DFT results

formula & system & functional & remark & ΔBE(Zn 2p) relative to the Zn mean in the defect-free film [eV] \\
\hline
amorphous InGaZnO_x (In/Ga/Zn molar ratio 3/1/2) & Zn atom (with a share of the trapped electrons; neighbours O at 1.99, 2.01 and 2.08 Å; nearest metal In at 2.69 Å; 1.78 Å from the defect) at an O vacancy holding one H (charge -1; as H on metal; the missing O was bonded to 1 In and 2 Zn; nearest metals Zn at 1.8 Å, In at 1.9 Å, Zn at 1.9 Å, In at 3.1 Å and Ga at 3.5 Å) & r2SCAN ΔSCF & not checked against measurements; a learned potential made the glass; it may ionize in a larger cell; metals trap two of the electrons, and in HSE06 such forms are almost never as stable as charge +1; without the cell's charged background, about 0.2 eV higher per unit of positive charge & 0.15 \\